Computed values

CaMgAu2Sn [I-4m2]; GGA-PBEsol; density of states within about 0.2 eV of the Fermi level: 0.538 states/eV per atom; shear modulus (Hill average): 13.38 GPa; Young's modulus (Hill average): 37.75 GPa; elastic constant C11: 72.43 GPa; elastic constant C12: 65.79 GPa; elastic constant C13: 65.19 GPa